transition-state theory on rev-vdW-DF2//r2SCAN+rVV10 gives the reaction Ru(cymene)(chd) → Ru(cymene)* + chd* (Ru(cymene)(chd) = (1,3-cyclohexadiene)(p-cymene)ruthenium) at a full inhibitor layer of bis(dimethylamino)dimethylsilane (bound by SiMe2(NMe2)2 → SiC4H12N* + C2H6N*; 1.1 per nm²) on clean TiN(100) (1.78 nm² cell, gas at 10 Pa) (remark: not checked against measurements; a by-product's leaving isn't counted; a spectator ligand has slipped on or left its metal; an unconfirmed saddle; other bonds change too; the product can fall back, so it assumes a further step that takes 1 s; with estimated vibrations) a base-10 logarithm of the per-site net rate in s⁻¹ at 150 °C, assuming no competing reactions of -22.9, a base-10 logarithm of the per-site net rate in s⁻¹ at 250 °C, assuming no competing reactions of -19.2 and a base-10 logarithm of the per-site net rate in s⁻¹ at 350 °C, assuming no competing reactions of -17.9.

transition-state theory on HSE06-D3(BJ)//r2SCAN+rVV10 gives the reaction O-H* + Hf(NO3)4 → O-Hf(NO3)3* + HNO3 on wurtzite-type CoO(0001) surface with a bridging OH coverage of 5.7 nm⁻² (model of the native oxide of Co) (1.40 nm² cell, gas at 10 Pa) (remark: r2SCAN+rVV10 missed its lab check on sticking probabilities; a lower path may exist; includes a rearrangement of the surface; the adsorbed molecule has a nearly broken bond; with estimated vibrations) a base-10 logarithm of the per-site net rate in s⁻¹ at 150 °C, assuming no competing reactions of -6.0, a base-10 logarithm of the per-site net rate in s⁻¹ at 250 °C, assuming no competing reactions of -2.7, a base-10 logarithm of the per-site net rate in s⁻¹ at 350 °C, assuming no competing reactions of -0.5 and a base-10 logarithm of the per-site net rate in s⁻¹ at 450 °C, assuming no competing reactions of 1.1.

transition-state theory on ωB97M-V//r2SCAN+rVV10 predicts that the reaction CHO2* + H2O → HCOOH + OH* at a full inhibitor layer of HCOOH (bound by HCOOH + OH* → CHO2* + H2O; 6.7 per nm²) on amorphous HfO₂ with 6.7×10¹⁴ OH/cm² (1.19 nm² cell, gas at 10 Pa) (remark: r2SCAN+rVV10 missed its lab check on layers' densities and losses; a higher saddle may lie on the way; an unconfirmed saddle; one patch of a glass that a learned potential made; with estimated vibrations) has an Ea(from adsorbed state, 250 °C) in the Arrhenius rate law of 1.27 eV, a log10 of the rate constant from the adsorbed state in s⁻¹ at 250 °C of 3.1, a log kb (base 10, backward reaction, s⁻¹) at 250 °C of 8.2 and a log10 of the reaction probability at 250 °C of -7.6.

transition-state theory on r2SCAN+rVV10 predicts that the reaction Co(CO)2* + H2 → CoH(CO)2* + H* (with that H on an atom that held the fragment) on amorphous SiO₂ at 4.1 OH·nm⁻² bearing the O-Co(CO)₂* species left when CoCp(CO)2 reacts with O-H* and gives off C5H6 (1.45 nm² cell, gas at 10 Pa) (remark: not checked against measurements; a higher saddle may lie on the way; a lower path may exist; one patch of a glass that a learned potential made; other bonds change too; the precursor's own reaction is doubtful; the product can fall back, so it assumes a further step that takes 1 s; the slab has a lower form; with estimated vibrations) has a base-10 logarithm of the per-site net rate in s⁻¹ at 150 °C, assuming no competing reactions of -13.3, a base-10 logarithm of the per-site net rate in s⁻¹ at 250 °C, assuming no competing reactions of -12.7, a base-10 logarithm of the per-site net rate in s⁻¹ at 350 °C, assuming no competing reactions of -12.3 and a base-10 logarithm of the per-site net rate in s⁻¹ at 450 °C, assuming no competing reactions of -12.0.

optB88-vdW//r2SCAN+rVV10 gives the reaction Cl* + RuO4 → RuO4Cl* (bound by one of its O in the place of that Cl) on β-Si₃N₄(0001) terminated with 6.0 Cl/nm² and 6.0 NH/nm² (1.50 nm² cell) (remark: r2SCAN+rVV10 missed its lab check on barriers; a lower path may exist) a ΔE‡ (from the adsorbed state) of 1.71 eV and a transition-state energy relative to the separated reactants of 1.39 eV.

r2SCAN+rVV10 predicts that the reaction MoO2Cl2 → MoO2Cl* + Cl* on Mo(110) with a (2×1) overlayer of 0.5 ML O in threefold hollow sites (1.12 nm² cell) (remark: not checked against measurements; other bonds change too; the path was followed in a higher electronic state) has a reaction energy from the separated reactants to the adsorbed products of -2.76 eV.

transition-state theory on r2SCAN+rVV10 gives H2O adsorbed on a full inhibitor layer of ethanol (bound by EtOH → C2H5O* + ½ H2; 4.2 per nm²) on clean Pt(111) surface (1.67 nm² cell) (remark: this method missed its lab check on layers' densities and losses) an Ea(molecular desorption, 250 °C) in the Arrhenius rate law of 0.65 eV, a log10 of the pre-exponential for desorption of the adsorbed molecule without reaction, in s⁻¹, at 250 °C of 16.2, a log10 of the molecular desorption rate constant in s⁻¹ at 150 °C of 8.4, a log10 of the molecular desorption rate constant in s⁻¹ at 250 °C of 9.9, a log10 of the molecular desorption rate constant in s⁻¹ at 350 °C of 10.9 and a log10 of the molecular desorption rate constant in s⁻¹ at 450 °C of 11.6.

transition-state theory on optB88-vdW//r2SCAN+rVV10 gives the reaction Hf(NMe2)4 → C8H23HfN4* + H* (by C-H scission; Hf(NMe2)4 = tetrakis(dimethylamido)hafnium) at a full inhibitor layer of phenylphosphonic acid (bound by PhPO3H2 → PC6H6O3* + ½ H2; 2.0 per nm²), less one molecule per cell, on bare W(110) (1.48 nm² cell, gas at 10 Pa) (remark: not checked against measurements; assumes that the H is carried off; with estimated vibrations) a base-10 logarithm of the per-site net rate in s⁻¹ at 150 °C, assuming no competing reactions of 4.1, a base-10 logarithm of the per-site net rate in s⁻¹ at 250 °C, assuming no competing reactions of 4.1 and a base-10 logarithm of the per-site net rate in s⁻¹ at 350 °C, assuming no competing reactions of 4.0.

transition-state theory on r2SCAN+rVV10 predicts that bis(ethylcyclopentadienyl)ruthenium adsorbed on a full inhibitor layer of isopropanol (bound by iPrOH → C3H7O* + ½ H2; 3.4 per nm²) on clean Cu(111) surface (1.48 nm² cell, gas at 10 Pa) (remark: not checked against measurements; with estimated vibrations) has a log₁₀ of the equilibrium fractional surface coverage of the undissociated molecule at 250 °C, reactions excluded of -9.3.

r2SCAN+rVV10 predicts that the reaction HfCp2Me2 → C12H15Hf* + H* (by C-H scission; HfCp2Me2 = bis(cyclopentadienyl)dimethylhafnium) at a full inhibitor layer of aniline (bound by aniline → C6H6N* + ½ H2; 1.9 per nm²), less one molecule per cell, on clean Ru(0001) surface (1.57 nm² cell) has a reacting C···H separation at the transition state of 1.39 Å, a reacting H···Ru separation at the transition state of 1.67 Å and a reacting C···Ru separation at the transition state of 2.11 Å.

transition-state theory on rev-vdW-DF2//r2SCAN+rVV10 predicts that the reaction Hf(NEtMe)4 → HfC9H24N3* + C3H8N* (Hf(NEtMe)4 = tetrakis(ethylmethylamido)hafnium) on clean NiSi(010) (Pnma setting, b the shortest axis) (2.26 nm² cell, gas at 10 Pa) (remark: this method missed its lab check on sticking probabilities; the slab has a lower form) has a base-10 logarithm of the per-site net rate in s⁻¹ at 150 °C, assuming no competing reactions of 4.1, a base-10 logarithm of the per-site net rate in s⁻¹ at 250 °C, assuming no competing reactions of 4.0, a base-10 logarithm of the per-site net rate in s⁻¹ at 350 °C, assuming no competing reactions of 2.2 and a base-10 logarithm of the per-site net rate in s⁻¹ at 450 °C, assuming no competing reactions of -0.9.

r2SCAN+rVV10 gives the reaction [C4H9S]* + MoO2Cl2 → Cl* + [C4H9S]MoO2Cl at a full inhibitor layer of butanethiol (bound by BuSH + NH2* → C4H9S* + NH3; 3.4 per nm²), less one molecule per cell, on Si(100)-(2×1), with one NH2 and one H on each dimer, and every NH2 on the same side of the row (1.18 nm² cell) (remark: not checked against measurements) a transition-state energy relative to the separated reactants of 0.07 eV, a ΔE‡ (from the adsorbed state) of 1.24 eV, a reaction energy from the separated reactants to the adsorbed products of -0.76 eV and a ΔE_rxn (separated reactants → separated products) of 0.20 eV.

transition-state theory on optB88-vdW//r2SCAN+rVV10 predicts that the reaction O-H* + SiHCl3 → O-SiHCl2* + HCl on amorphous Al₂O₃ with 7.2×10¹⁴ OH/cm² (1.11 nm² cell, gas at 10 Pa) (remark: r2SCAN+rVV10 missed its lab check on sticking probabilities; a lower path may exist; an adduct forms first, over the path's highest saddle; one patch of a glass that a learned potential made; other bonds change too; the slab has a lower form) has a log10 of the reaction probability at 250 °C of -0.9.

r2SCAN+rVV10 gives the reaction Hf(NMe2)4 → Hf(NMe2)3* + NMe2* (Hf(NMe2)4 = tetrakis(dimethylamido)hafnium) at a full inhibitor layer of 3-hexyne (bound by hexyne + H* → C6H11*; 2.7 per nm²), less one molecule per cell, on Mo native oxide, modeled as a-MoO₃ with 4.1 OH/nm² (1.46 nm² cell) (remark: not checked against measurements; a surface atom is drawn up, over an unknown barrier; one patch of a glass that a learned potential made) a reaction energy from the separated reactants to the adsorbed products of -1.74 eV.

HSE06-D3(BJ)//r2SCAN+rVV10 gives the reaction O-H* + MoCl5 → O-MoCl4* + HCl at a full inhibitor layer of trimethoxy(propyl)silane (bound by Si(nPr)(OMe)3 + H* → SiC5H13O2* + CH4O; 2.0 per nm²), less one molecule per cell, on OH-terminated a-WO₃ (4.1 OH/nm²) as a model for tungsten native oxide (1.46 nm² cell) (remark: not checked against measurements; its electronic state is in doubt; one patch of a glass that a learned potential made) a ΔE_rxn (separated reactants → separated products) of -0.60 eV.

r2SCAN+rVV10 predicts that the reaction [C6H6N]* + MoO2Cl2 → Cl* + [C6H6N]MoO2Cl at a full inhibitor layer of aniline (bound by aniline + OH* → C6H6N* + H2O; 3.3 per nm²), less one molecule per cell, on hydroxylated hexagonal La₂O₃(0001) (10.0 OH/nm²) (1.20 nm² cell) (remark: not checked against measurements; the slab has a lower form; the surface has many forms, and lower ones may exist) has a ΔE_rxn (separated reactants → separated products) of -0.84 eV.

transition-state theory on optB88-vdW//r2SCAN+rVV10 gives the reaction O-H* + Hf(NMe2)4 → O-Hf(NMe2)3* + HNMe2 (with further changes of bonds; Hf(NMe2)4 = tetrakis(dimethylamido)hafnium) on GaN(0001), with OH on three in four of the top Ga atoms and H2O on the rest (1.05 nm² cell, gas at 10 Pa) (remark: r2SCAN+rVV10 missed its lab check on sticking probabilities; a lower path may exist; a lower, reacted state exists; the polar slab has an unscreened field; the slab has a lower form) an Ea(from adsorbed state, 250 °C) in the Arrhenius rate law of 0.26 eV, a log10 of the rate constant from the adsorbed state in s⁻¹ at 250 °C of 10.2 and a log10 of the reaction probability at 250 °C of -2.2.

ωB97M-V//r2SCAN+rVV10 predicts that the reaction SiH3Cl → SiH3* + Cl* (opening one of the surface's Si-Ge bonds) on Si0.5Ge0.5(100)-(2×1), with one Cl on each dimer atom (1.22 nm² cell) (remark: not checked against measurements; one random arrangement of the alloy) has a reaction energy from the separated reactants to the adsorbed products of 0.90 eV.